First-principles data

compound; case; theory; remark; binding energy (positive if bound) relative to 2 separate atoms of interstitial H 4.9 Å into the amorphous Al2O3 (Fermi level at the VBM of SnO) [eV]; binding energy (positive if bound) relative to 2 separate atoms of interstitial H 4.9 Å into the amorphous Al2O3 (Fermi level at mid-gap of SnO) [eV]; binding energy (positive if bound) relative to 2 separate atoms of interstitial H 4.9 Å into the amorphous Al2O3 (Fermi level at the CBM of SnO) [eV]
O vacancy with added 2 H near the interface of amorphous Al2O3 on SnO(001); at a depth of 1.1 Å in amorphous Al2O3 from interface 1; r2SCAN+rVV10; "one site in one model; not checked against measurements"; 0.75; 0.75; 0.75